Computed values

formula & space group & case & method & remark & result \\
\hline
amorphous SiO2 with 4.1 OH per nm² & - & reaction O-H* + O-P(NMe2)2* → (O)2P(NMe2)* + HNMe2 (later ligand exchange; following O-H* + P(NMe2)3 → O-P(NMe2)2* + HNMe2; the grafted P is bonded to one O of the surface), 1.45 nm² cell & HSE06-D3(BJ)//r2SCAN+rVV10 & one patch of a glass that a learned potential made & calculated gap of the thin slab with its surface states (before the step) 5.41 eV; highest occupied level of the slab (before the step, relative to vacuum) -6.33 eV; lowest unoccupied level of the slab (before the step, relative to vacuum) -0.92 eV; calculated gap of the thin slab with its surface states (at the transition state) 4.43 eV; calculated gap of the thin slab with its surface states (after the step, with any gaseous product gone) 5.67 eV; highest occupied level of the slab (after the step, with any gaseous product gone, relative to vacuum) -7.00 eV \\
orthorhombic HfO$_2$ (hafnia) & Pca2$_1$ & F-Y pair (F$_\text{O}$–Y$_\text{Hf}$), charge -1, spin 1/2, on the O site with 3 Hf at a mean 2.10 Å, about C1 symmetry, nucleus: O with 3 Hf at 2.05 to 2.17 Å and 1 Y at 2.91 Å, 2.17 Å from the atom with the most spin & HSE & this charge is never the stable one; the electron may be partly the host's own & net p spin on the atom (in its PAW sphere) 0.022 electrons \\
interstitial H in non-crystalline In-Si oxide of metal ratio In:Si = 5:1 & - & averaged across sites & HISS & a learned potential made the glass; not checked against measurements & transition level below conduction band (+1/-1, counting only the hydride at -1) -0.74 eV \\
bare Ir(111) & - & band of the antisymmetric Ir-N stretch of NH2 bonded to two Ir (2 modes per cell) at the reacting site after the step N2H4 → NH2* + NH2* (N2H4 dissociates at its N-N bond), 1.0 nm² cell & rev-vdW-DF2 & such values missed their lab check in r2SCAN+rVV10; the product may have lower forms & harmonic wavenumber (intensity-weighted mean) 375 cm-1 \\
a-InGaZnO (In:Ga:Zn = 2:3:1) & - & Ga atom (bonded to 5 O; 3.96 Å from the defect) at an O vacancy holding one H (charge -1; as H on metal; the missing O was bonded to 2 In, 1 Ga and 1 Zn; nearest metals In at 1.7 Å, Zn at 2.2 Å, Ga at 2.3 Å, In at 3.1 Å and Ga at 3.4 Å) & r²SCAN & not checked against measurements; a learned potential made the glass; it may ionize in a larger cell; metals trap two of the electrons, and in HSE06 such forms are almost never as stable as charge +1; without the cell's charged background, about 0.2 eV higher per unit of positive charge; with the core hole its sign may differ & initial-state Ga 1s binding-energy shift (relative to its element's mean in the defect-free film) -0.35 eV; initial-state Ga 1s binding-energy shift (relative to the same atom without the defect) 0.27 eV \\
low-density a-InGaZnO$_4$ (ρ = 4.75 g/cm³) & - & O atom (neighbours Zn at 1.91 Å (which has 4 O), Ga at 1.92 Å (4 O), In at 2.11 Å (3 O); 2.08 Å from the defect) at an O vacancy with one H 4.1 Å away (charge 0; as H on metal; the missing O was bonded to 1 In and 2 Ga; the metals nearest to the vacant site are In at 1.7 Å, Ga at 2.3 Å, Zn at 2.3 Å, Zn at 3.8 Å and Ga at 3.8 Å) & HSE06 on r2SCAN geometries & a learned potential made the glass; this form is never the stable one in HSE06 & net s spin on the atom (in its PAW sphere) 0.010 electrons; net p spin on the atom (in its PAW sphere) 0.070 electrons \\
a-HfO$_2$-coated WS$_2$ monolayer & - & Hf atom (bonded to 5 O at 1.90 to 2.12 Å; 2.2 Å from the defect's centre; 5.2 Å into the amorphous HfO2 from the interface) at an O vacancy (charge +2; 3.2 Å into the amorphous HfO2 from the interface) in a stack & PBEsol ΔSCF on HSE06+D3(BJ) geometries & atoms' shifts narrowly missed their lab check; one small model of the interface; the frozen core made Hf's shifts 21% too large in test molecules & core-level Hf 4f binding-energy shift (relative to the mean line inside the amorphous HfO2 without the defect) 0.61 eV; initial-state part of the Hf 4f shift (relative to the mean line inside the amorphous HfO2 without the defect) 0.61 eV; final-state (screening) part of the Hf 4f shift (relative to the mean line inside the amorphous HfO2 without the defect) 0.00 eV \\
alpha-beryllia & - & substitutional Fe impurity at the Be site (Fe$_\text{Be}$), best-case growth conditions for incorporation, μ_Fe = 0 eV and μ_Be = -3.06 eV with the elemental standard states as zero & r2SCAN with HSE06 band edges & not checked against measurements & formation energy with Fermi level at valence band top (charge +2) -2.36 eV; formation energy with Fermi level at valence band top (charge +1) -1.66 eV; formation energy with Fermi level at valence band top (charge 0) 2.14 eV; formation energy with Fermi level at valence band top (charge -1) 8.72 eV; formation energy with Fermi level at valence band top (charge -2) 17.43 eV; formation energy with Fermi level in mid gap 2.14 eV \\
a-InGaZnO (In:Ga:Zn = 1:2:1) & - & Ga atom (bonded to 4 O at 1.82 to 1.85 Å), non-defective cell, melt-quench realization 8 & HSE06 on r2SCAN geometries & such values missed their lab check; a learned potential made the glass & quadrupole coupling C_Q of ⁷¹Ga 14.2 MHz \\
β-Si$_3$N$_4$(0001) surface with OH and NH densities of 6.0 and 6.0 per nm², after 5.3 HF per nm² were adsorbed & - & removal of one surface atom as NH3(g), 1.50 nm² supercell & HSE06//r2SCAN+rVV10 & not checked against measurements; a rebuilt layer, which a real surface needn't reach; an upper bound; the starting surface has a lower form & removal energy (at the easiest site found, with any ligands taken from the surface) 0.52 eV \\
hydroxylated monoclinic ZrO2(001), with 7.5 bridging OH per nm² & - & C atom (in C5H7O2; bonded to O and 2 C; one of 2 alike) of reacted acetylacetone (enol) (split into C5H7O2 (on Zr) and H (on O)), coverage 0.93 per nm² & PBEsol ΔSCF on r2SCAN+rVV10 geometries & its lab check passed, but had no case like this; other products may be lower & core-level C 1s binding energy (from the vacuum level of the adsorbate-free surface, calibrated to one measured line) 291.69 eV \\
bare a-Al$_2$O$_3$ & - & reacted EtOH (split into C2H5O (on Al) and H (on O)), adsorption density 0.90 nm⁻² & r2SCAN on r2SCAN+rVV10 geometries & one small patch, and a learned potential made the glass; other products may be lower & shift of the vacuum level by the adsorbate (relative to the adsorbate-free surface) -0.25 eV \\